Formula; Case; Theory; Remark; Result
InGaZnO4 (R3m) with Sn on 11.1% of the In sites (1.4×10²¹ cm⁻³); crystal with Ga and Zn in separate layers, periodic array of neutral dopants, at the undoped r2SCAN lattice, no spin-orbit coupling; HSE06 on r2SCAN geometries; this method missed its lab check; "theoretical change in the band gap (undoped host with as many electrons in jellium) -0.130 eV; rise of the absorption edge (undoped host with as many electrons in jellium) 1.257 eV; optical effective mass (undoped host with as many electrons in jellium) 0.443 m_e; unscreened plasma energy (undoped host with as many electrons in jellium) 2.06 eV"
InAs (F-43m) with Zn on 1.56% of the In sites (2.8×10²⁰ cm⁻³); periodic array of neutral dopants, at the undoped r2SCAN+rVV10 lattice, no spin-orbit coupling; DFT-r2SCAN; the same calculation in HSE06 missed its lab check; "theoretical change in the band gap (undoped host with as many holes in jellium) 0.005 eV; rise of the absorption edge (undoped host with as many holes in jellium) 0.252 eV; optical effective mass (undoped host with as many holes in jellium) 0.470 m_e; unscreened plasma energy (undoped host with as many holes in jellium) 0.903 eV"
Si₃Ge:Al (P-4m2, [Al] = 7.5×10²⁰ cm⁻³, 6.25% of Ge sites); periodically doped ordered alloy, neutral impurities, r2SCAN cell parameters from before doping, excluding SOC; TASK on r2SCAN geometries; the same calculation in HSE06 missed its lab check; "theoretical change in the band gap (undoped host with as many holes in jellium) 0.017 eV; optical effective mass (undoped host with as many holes in jellium) 0.316 m_e; unscreened plasma energy (undoped host with as many holes in jellium) 1.81 eV"
InGaZnO₄ (R3m) with [Hf_Ga] = 4.9×10²⁰ cm⁻³ (4% of all Ga sites); non-SOC calculation, crystal with distinct Ga and Zn layers, ordered array of charge-neutral dopants, undoped lattice constants from r2SCAN; DFT-r2SCAN; the same calculation in HSE06 missed its lab check; "theoretical change in the band gap (undoped host with as many electrons in jellium) -0.001 eV; rise of the absorption edge (undoped host with as many electrons in jellium) 0.795 eV; optical effective mass (undoped host with as many electrons in jellium) 0.354 m_e; unscreened plasma energy (undoped host with as many electrons in jellium) 1.38 eV"
Si₃Ge:Bi (P-4m2, [Bi] = 2.5×10²⁰ cm⁻³, 0.694% of Si sites); ordered alloy, periodic array of neutral dopants, site beside 2 Si and 2 Ge, at the undoped r2SCAN lattice, site symmetry mm2, no spin-orbit coupling; DFT-r2SCAN; "the same calculation in HSE06 missed its lab check; another form is close in energy, and other methods may prefer it"; theoretical change in the band gap (undoped host with as many electrons in jellium) 0.000 eV
Si₃Ge:Al (P-4m2, [Al] = 7.5×10²⁰ cm⁻³, 2.08% of Si sites); ordered alloy, periodic array of neutral dopants, site beside 2 Si and 2 Ge, at the undoped r2SCAN lattice, site symmetry mm2, no spin-orbit coupling; LAK on r2SCAN geometries; "the same calculation in HSE06 missed its lab check; another form is close in energy, and other methods may prefer it"; "theoretical change in the band gap (undoped host with as many holes in jellium) 0.015 eV; optical effective mass (undoped host with as many holes in jellium) 0.360 m_e; unscreened plasma energy (undoped host with as many holes in jellium) 1.70 eV"
InP:Sn (F-43m, N_Sn = 3.1×10²⁰ cm⁻³, 1.56% of In sites); periodic dopant array, charge state q = 0, cell fixed to the undoped r2SCAN+rVV10 lattice, no SOC; DFT-r2SCAN; the same calculation in HSE06 missed its lab check; theoretical change in the band gap (undoped host with as many electrons in jellium) -0.005 eV
SiGe (F-43m) with a substitutional gallium concentration of 1.5×10²¹ cm⁻³ (6.25% of the germanium sublattice); periodically doped ordered alloy, neutral impurities, r2SCAN cell parameters from before doping, excluding SOC; HSE06 on r2SCAN geometries; this method missed its lab check; "theoretical change in the band gap (undoped host with as many holes in jellium) 0.002 eV; optical effective mass (undoped host with as many holes in jellium) 0.348 m_e; unscreened plasma energy (undoped host with as many holes in jellium) 2.41 eV"
Si (Fd-3m) with Bi on 0.463% of the Si sites (2.3×10²⁰ cm⁻³); periodic array of neutral dopants, at the undoped r2SCAN lattice, no spin-orbit coupling; DFT-r2SCAN; the same calculation in HSE06 missed its lab check; "theoretical change in the band gap (undoped host with as many electrons in jellium) -0.002 eV; optical effective mass (undoped host with as many electrons in jellium) 0.308 m_e; unscreened plasma energy (undoped host with as many electrons in jellium) 1.01 eV"
2H-WSe2 (P63/mmc) with Ta on 2% of the W sites (3.2×10²⁰ cm⁻³); bulk layered crystal, periodic array of neutral dopants, at the undoped r2SCAN+rVV10 lattice, no spin-orbit coupling; LAK on r2SCAN+rVV10 geometries; the same calculation in HSE06 missed its lab check; theoretical change in the band gap (undoped host with as many holes in jellium) 0.001 eV
Hf-doped ZnO (P63mc, 2.78% of Zn sites substituted, 1.2×10²¹ cm⁻³); periodic neutral impurities, r2SCAN lattice of the undoped host, spin-orbit coupling neglected; TASK on r2SCAN geometries; the same calculation in HSE06 missed its lab check; "theoretical change in the band gap (undoped host with as many electrons in jellium) -0.130 eV; rise of the absorption edge (undoped host with as many electrons in jellium) 1.732 eV; optical effective mass (undoped host with as many electrons in jellium) 0.540 m_e; unscreened plasma energy (undoped host with as many electrons in jellium) 2.45 eV"
2H-WSe2 (P63/mmc) with P on 6.25% of the Se sites (2.0×10²¹ cm⁻³); bulk layered crystal, periodic array of neutral dopants, at the undoped r2SCAN+rVV10 lattice, no spin-orbit coupling; r2SCAN on r2SCAN+rVV10 geometries; the same calculation in HSE06 missed its lab check; theoretical change in the band gap (undoped host with as many holes in jellium) 0.015 eV
heavily Ti-doped In₂O₃ (Ia-3) with 3.12% substitution on the In sublattice (9.5×10²⁰ cm⁻³); r2SCAN cell dimensions of the dopant-free crystal, periodic neutral dopants on 6-coordinate sites with O ligands, local point group 2, spin-orbit effects excluded; LAK on r2SCAN geometries; "the same calculation in HSE06 missed its lab check; another form is close in energy, and other methods may prefer it"; "theoretical change in the band gap (undoped host with as many electrons in jellium) -0.006 eV; rise of the absorption edge (undoped host with as many electrons in jellium) 1.180 eV; optical effective mass (undoped host with as many electrons in jellium) 0.392 m_e; unscreened plasma energy (undoped host with as many electrons in jellium) 1.83 eV"
InP:Be (F-43m, N_Be = 7.3×10²⁰ cm⁻³, 3.7% of In sites); periodic dopant array, charge state q = 0, cell fixed to the undoped r2SCAN+rVV10 lattice, no SOC; TASK on r2SCAN geometries; the same calculation in HSE06 missed its lab check; "theoretical change in the band gap (undoped host with as many holes in jellium) 0.017 eV; rise of the absorption edge (undoped host with as many holes in jellium) 0.385 eV; optical effective mass (undoped host with as many holes in jellium) 0.503 m_e; unscreened plasma energy (undoped host with as many holes in jellium) 1.41 eV"
Si (Fd-3m) with Sb on 1.85% of the Si sites (9.2×10²⁰ cm⁻³); periodic array of neutral dopants, at the undoped r2SCAN lattice, no spin-orbit coupling; TASK on r2SCAN geometries; the same calculation in HSE06 missed its lab check; "theoretical change in the band gap (undoped host with as many electrons in jellium) -0.021 eV; optical effective mass (undoped host with as many electrons in jellium) 0.352 m_e; unscreened plasma energy (undoped host with as many electrons in jellium) 1.90 eV"
InAs (F-43m) with Be on 6.25% of the In sites (1.1×10²¹ cm⁻³); periodic array of neutral dopants, at the undoped r2SCAN+rVV10 lattice, no spin-orbit coupling; LAK on r2SCAN geometries; the same calculation in HSE06 missed its lab check; "theoretical change in the band gap (undoped host with as many holes in jellium) 0.009 eV; rise of the absorption edge (undoped host with as many holes in jellium) 0.541 eV; optical effective mass (undoped host with as many holes in jellium) 0.521 m_e; unscreened plasma energy (undoped host with as many holes in jellium) 1.72 eV"
InGaZnO4 (R3m) with Nb on 6.25% of the Ga sites (7.7×10²⁰ cm⁻³); crystal with Ga and Zn in separate layers, periodic array of neutral dopants, at the undoped r2SCAN lattice, site symmetry m, no spin-orbit coupling; LAK on r2SCAN geometries; "the same calculation in HSE06 missed its lab check; another form is close in energy, and other methods may prefer it"; "theoretical change in the band gap (undoped host with as many electrons in jellium) 0.010 eV; rise of the absorption edge (undoped host with as many electrons in jellium) 0.990 eV; optical effective mass (undoped host with as many electrons in jellium) 0.393 m_e; unscreened plasma energy (undoped host with as many electrons in jellium) 1.64 eV"
SiGe:Al (F-43m, N_Al = 8.7×10²⁰ cm⁻³, 3.7% of Si sites); periodically doped ordered alloy, neutral impurities, r2SCAN cell parameters from before doping, excluding SOC; DFT-r2SCAN; the same calculation in HSE06 missed its lab check; "theoretical change in the band gap (undoped host with as many holes in jellium) 0.019 eV; optical effective mass (undoped host with as many holes in jellium) 0.326 m_e; unscreened plasma energy (undoped host with as many holes in jellium) 1.92 eV"
F-doped ZnO (P63mc, 6.25% of O sites substituted, 2.6×10²¹ cm⁻³); periodic neutral impurities, r2SCAN lattice of the undoped host, spin-orbit coupling neglected; DFT-r2SCAN; the same calculation in HSE06 missed its lab check; "theoretical change in the band gap (undoped host with as many electrons in jellium) -0.057 eV; rise of the absorption edge (undoped host with as many electrons in jellium) 1.958 eV; optical effective mass (undoped host with as many electrons in jellium) 0.583 m_e; unscreened plasma energy (undoped host with as many electrons in jellium) 2.50 eV"
heavily doped Ge (Fd-3m) with Bi substituting for 0.463% of the host atoms (2.0×10²⁰ cm⁻³); regularly spaced neutral dopants, constrained to the pristine r2SCAN cell, no SO coupling, CBM assigned to the L point; DFT-r2SCAN; "the same calculation in HSE06 missed its lab check; the band edge that is followed isn't the host's outermost in this method"; theoretical change in the band gap (undoped host with as many electrons in jellium) -0.002 eV
GaAs:Ge (F-43m, N_Ge = 8.1×10²⁰ cm⁻³, 3.7% of As sites); periodic neutral impurities, r2SCAN lattice of the undoped host, spin-orbit coupling neglected; TASK on r2SCAN geometries; the same calculation in HSE06 missed its lab check; "theoretical change in the band gap (undoped host with as many holes in jellium) 0.009 eV; rise of the absorption edge (undoped host with as many holes in jellium) 0.473 eV; optical effective mass (undoped host with as many holes in jellium) 0.406 m_e; unscreened plasma energy (undoped host with as many holes in jellium) 1.66 eV"
F-doped ZnO (P63mc, 2.78% of O sites substituted, 1.2×10²¹ cm⁻³); periodic neutral impurities, r2SCAN lattice of the undoped host, spin-orbit coupling neglected; TASK on r2SCAN geometries; the same calculation in HSE06 missed its lab check; "theoretical change in the band gap (undoped host with as many electrons in jellium) -0.068 eV; rise of the absorption edge (undoped host with as many electrons in jellium) 1.225 eV; optical effective mass (undoped host with as many electrons in jellium) 0.458 m_e; unscreened plasma energy (undoped host with as many electrons in jellium) 1.88 eV"
Si (Fd-3m) with Al on 0.463% of the Si sites (2.3×10²⁰ cm⁻³); periodic array of neutral dopants, at the undoped r2SCAN lattice, no spin-orbit coupling; LAK on r2SCAN geometries; the same calculation in HSE06 missed its lab check; "theoretical change in the band gap (undoped host with as many holes in jellium) 0.005 eV; optical effective mass (undoped host with as many holes in jellium) 0.349 m_e; unscreened plasma energy (undoped host with as many holes in jellium) 0.952 eV"
Si₃Ge (P-4m2) containing 1.5×10²¹ Sb atoms/cm³ in place of 12.5% of the Ge atoms; periodically doped ordered alloy, neutral impurities, r2SCAN cell parameters from before doping, excluding SOC; HSE06 on r2SCAN geometries; this method missed its lab check; theoretical change in the band gap (undoped host with as many electrons in jellium) -0.058 eV